Calculated properties

crystal; space group; system; theory; remark; result
interstitially incorporated Ru in H-containing amorphous SiBCN (8% H); -; mean over cells' lowest sites; r2SCAN; "not checked against measurements; the glass is a bond-switching model; the guest binds to a flaw of the glass in some cells; charge or spin leaves the guest in some cells; inside a band"; "transition level above valence band (+4/+3) -1.17 eV; transition level above valence band (+3/+2) -0.16 eV"
molybdenum; Im-3m; in shear on (123) along [11-1], other stresses relaxed; r2SCAN; -; "volume change (at 1.4% shear strain) 0.0 %; volume change (at 3.5% shear strain) 0.1 %; volume change (at 7% shear strain) 0.2 %; volume change (at 10.5% shear strain) 0.5 %; volume change (at 14% shear strain) 0.9 %; volume change (at 17.5% shear strain) 1.3 %"
N on O's site in amorphous In-Ga oxide (In:Ga = 1:2); -; at an O site originally bonded to Ga at 1.85 Å, In at 2.12 Å, In at 2.19 Å, Ga at 2.21 Å; r2SCAN; "a learned potential made the glass; not checked against measurements, and a related check on crystals missed; a single hole may be bound too weakly; one site in one model; a lower form of another sort isn't counted; the holes would rather be in the valence band"; effective correlation energy U -2.45 eV
β-Si3N4(0001) slab carrying 6.0 OH and 6.0 NH surface groups per nm²; -; "reaction O-[C3H9Si]* + MoCl5 → O-MoCl4* + [C3H9Si]Cl at a full inhibitor layer of (dimethylamino)trimethylsilane (bound by SiMe3(NMe2) + H* → SiC3H9* + C2H7N; 2.0 per nm²), less one molecule per cell,, 1.50 nm² cell"; optB88-vdW//r²SCAN+rVV10; "not checked against measurements; an unconfirmed saddle; the slab has a lower form"; "transition-state energy (relative to the separated reactants) 1.64 eV; activation barrier (from the adsorbed state) 3.10 eV"
In_3/ML-MoS2 (ML = monolayer); -; lowest heaped or upright form; r²SCAN+rVV10; the heaped form may be barely stable, or a saddle; "shortest In-In distance within the cluster 2.96 Å; shortest distance to a surface S atom 2.80 Å; net Bader charge on the cluster 0.67 e; net Hirshfeld spin moment on the cluster 1.9 μB; adhesion energy against the free cluster frozen in this shape (positive if bound) 1.10 eV"
monoclinic ZrO2; P21/c; Ti on Zr's site, in its lowest form at each charge; r2SCAN; "one charge would lose its carrier to a band; not checked against measurements"; "transition level above valence band (-1/-2) 4.24 eV; pressure coefficient of the transition level's height above the valence band (-1/-2) 29 meV/GPa; pressure coefficient of the transition level's depth below the conduction band (-1/-2) -28 meV/GPa"
gaseous ZnCl(OPh); -; -; PBE0-D3(BJ); -; "Zn-Cl distance (centre to ligand) 2.061 Å; Zn-O distance (centre to ligand) 1.768 Å; intrinsic atomic orbital charge on the central Zn 1.39 e; Bader charge on the central Zn 1.19 e"
breaking of the Ga-N bond in a cluster model of GaN, GaCl2(H2O)-NH2, on reaction with OH⁻ in the aqueous phase; -; 3 further explicit waters, etchant at 1 mol/L, hydrolysis; LC-ωPBE-D3(BJ)/SMD//B3LYP-D4; "this method missed its lab check; the change with temperature is unreliable; the metal has fewer neighbors than in many solids, so may react far more easily than its film; the metal may hold too few waters; ωB97M-V's barriers on metals are below measured ones"; log10 of the Eyring rate per bond in s⁻¹ (80 °C, 1 mol/L of etchant) 8.8
reaction Ni(dmap)2* → Ni(CH3N(CH3)CH2C(CH3)O)(dmap)* + H* on Ni-terminated δ-Ni2Si(100) (axes b < a < c); -; dmap: 1-dimethylamino-2-propoxide; RPBE//rev-vdW-DF2; this method puts whole depositions too far uphill; reaction energy (each species adsorbed separately) -0.24 eV
aqueous [Ru(OH)2(H2O)4]; -; distorted octahedral, singlet; ωB97M-V/SMD//B3LYP-D4 with no outer waters; -; "intrinsic atomic orbital charge on Ru 0.87 e; mean intrinsic atomic orbital charge per water ligand 0.11 e; mean intrinsic atomic orbital charge per hydroxide ligand -0.65 e; intrinsic atomic orbital charge on the most positive H 0.432 e"
CsCl-type RuSi(110) slab with Ru/Si termination and a CO adsorbate layer; -; 0.97 nm² cell; rev-vdW-DF2; not checked against measurements; mean adsorption energy per adsorbate (negative if bound) (12.3 per nm²) -1.04 eV
clean GaN(10-10); -; reaction Zn (adatom) + Ga (top layer) → Zn (top layer) + Ga (adatom) (an adatom's exchange into the top layer), 1.32 nm² cell; transition-state theory on rev-vdW-DF2//r²SCAN+rVV10; not checked against measurements; "log10 of the rate constant of crossing the barrier in s⁻¹ (700 °C) 6.6; log10 of the rate constant of crossing the barrier in s⁻¹ (900 °C) 7.7; log10 of the rate constant of crossing the barrier in s⁻¹ (1100 °C) 8.4"